compound  case  theory  remark  result
amorphous In-Ga-Zn-O (In:Ga:Zn = 1:4:1)  O atom (bonded to 2 Ga and 1 Zn; 2.89 Å from the defect) at an O vacancy holding one H (charge -1; as H on metal; the missing O was bonded to 1 In, 1 Ga and 2 Zn; nearest metals Zn at 1.9 Å, Zn at 2.0 Å, Ga at 2.2 Å, In at 2.2 Å and Ga at 3.4 Å)  r2SCAN meta-GGA  such values missed their lab check; a learned potential made the glass; metals trap two of the electrons, and in HSE06 such forms are almost never as stable as charge +1; includes a lasting rearrangement of the glass  ¹⁷O quadrupolar coupling constant C_Q 3.91 MHz; EFG asymmetry parameter η 0.84
indium gallium oxide (amorphous, 1 In per 5 Ga)  O atom (bonded to 2 In and 2 Ga; 3.36 Å from the defect) at interstitial H (charge -1; as a hydroxyl; nearest metals Ga at 2.6 Å, Ga at 2.6 Å, Ga at 2.7 Å, Ga at 2.8 Å and Ga at 3.0 Å)  r2SCAN meta-GGA  such values missed their lab check; a learned potential made the glass; metals trap two of the electrons, and in HSE06 such forms are almost never as stable as charge +1; includes a lasting rearrangement of the glass  ¹⁷O quadrupolar coupling constant C_Q 2.42 MHz; EFG asymmetry parameter η 0.35
amorphous Ga-Zn oxide (Ga:Zn = 1:2)  O atom (bonded to 2 Ga and 1 Zn; 3.58 Å from the defect) at an O vacancy holding one H (charge +1; as H on metal; the missing O was bonded to 1 Ga and 2 Zn; nearest metals Ga at 1.7 Å, Zn at 1.9 Å, Zn at 3.3 Å, Zn at 3.3 Å and Ga at 3.3 Å)  HSE06 on r²SCAN geometries  such values missed their lab check; a learned potential made the glass  ¹⁷O quadrupolar coupling constant C_Q 5.02 MHz
amorphous Ga-Zn oxide (Ga:Zn = 5:1)  O atom (bonded to 2 Ga and 1 Zn; 3.13 Å from the defect) at an O vacancy holding two H (charge +2; as one H on metal and a hydroxyl; the missing O was bonded to 3 Ga; nearest metals Ga at 1.6 Å, Ga at 2.6 Å, Ga at 3.0 Å, Ga at 3.3 Å and Ga at 3.3 Å)  HSE06 on r²SCAN geometries  such values missed their lab check; a learned potential made the glass  ¹⁷O quadrupolar coupling constant C_Q 4.88 MHz
amorphous In-Ga-Zn-O (In:Ga:Zn = 3:2:1)  O atom (bonded to 2 In and 1 Zn at 1.89 to 2.07 Å), pristine, quenched model 8  LAK on r²SCAN geometries  such values missed their lab check; a learned potential made the glass  ¹⁷O quadrupolar coupling constant C_Q 3.85 MHz
indium gallium oxide (amorphous, 1 In per 2 Ga)  O atom (bonded to 2 In and 1 Ga; 3.84 Å from the defect) at interstitial H (charge +1; as a hydroxyl; nearest metals Ga at 2.3 Å, In at 2.6 Å, In at 2.6 Å, Ga at 2.7 Å and Ga at 2.7 Å)  LAK on r²SCAN geometries  such values missed their lab check; a learned potential made the glass  ¹⁷O quadrupolar coupling constant C_Q 4.11 MHz
indium gallium oxide (amorphous, 2 In per 1 Ga)  O atom (bonded to 2 In and 1 Ga; 3.19 Å from the defect) at interstitial H (charge -1; as a hydroxyl; nearest metals Ga at 2.4 Å, In at 2.5 Å, In at 2.6 Å, In at 2.6 Å and In at 2.9 Å)  HSE06 on r²SCAN geometries  such values missed their lab check; a learned potential made the glass; it may ionize in a larger cell; metals trap two of the electrons, and in HSE06 such forms are almost never as stable as charge +1  ¹⁷O quadrupolar coupling constant C_Q 5.00 MHz
amorphous In-Ga-Zn-O (In:Ga:Zn = 2:3:1)  O atom (bonded to 2 In, 1 Ga and 1 Zn; to 1 In, 2 Ga and 1 Zn without the defect; 1.94 Å from the defect) at an O vacancy (charge +2; the missing O was bonded to 2 In and 1 Ga; nearest metals In at 1.7 Å, Ga at 2.1 Å, In at 2.5 Å, Ga at 2.8 Å and Zn at 3.0 Å)  LAK on r²SCAN geometries  such values missed their lab check; a learned potential made the glass; includes a lasting rearrangement of the glass  ¹⁷O quadrupolar coupling constant C_Q 3.75 MHz
gallium zinc oxide (amorphous, 2 Ga per 1 Zn)  O atom (bonded to 2 Ga and 1 Zn; 2.74 Å from the defect) at an O vacancy with one H 3.5 Å away (charge -1; as H on metal; the missing O was bonded to 2 Ga and 1 Zn; the metals nearest to the vacant site are Ga at 1.3 Å, Ga at 1.8 Å, Zn at 2.1 Å, Ga at 3.2 Å and Ga at 3.5 Å)  HSE06 on r²SCAN geometries  such values missed their lab check; a learned potential made the glass; metals trap two of the electrons  ¹⁷O quadrupolar coupling constant C_Q -3.39 MHz
indium zinc oxide (amorphous, 2 In per 1 Zn)  O atom (bonded to 3 In and 1 Zn; 2.97 Å from the defect) at an O vacancy holding one H (charge -1; as H on metal; the missing O was bonded to 4 In; nearest metals In at 1.7 Å, In at 2.4 Å, In at 2.5 Å, In at 2.5 Å and Zn at 2.8 Å)  r2SCAN meta-GGA  such values missed their lab check; a learned potential made the glass; it may ionize in a larger cell; metals trap two of the electrons, and in HSE06 such forms are almost never as stable as charge +1; includes a lasting rearrangement of the glass  ¹⁷O quadrupolar coupling constant C_Q 1.78 MHz; EFG asymmetry parameter η 0.68
amorphous InGaZnO4 (cooled at 3 K/ps)  O atom (bonded to 4 In; 3.69 Å from the defect) at an O vacancy (charge +2; the missing O was bonded to 2 In and 1 Ga; nearest metals In at 2.0 Å, Ga at 2.1 Å, Ga at 2.5 Å, In at 2.7 Å and Ga at 3.3 Å)  r2SCAN meta-GGA  such values missed their lab check; a learned potential made the glass  ¹⁷O quadrupolar coupling constant C_Q -1.24 MHz; EFG asymmetry parameter η 0.29
gallium zinc oxide (amorphous, 1 Ga per 1 Zn)  O atom (bonded to 1 Ga and 3 Zn at 1.87 to 2.12 Å), pristine, quenched model 8  LAK on r²SCAN geometries  such values missed their lab check; a learned potential made the glass  ¹⁷O quadrupolar coupling constant C_Q 2.29 MHz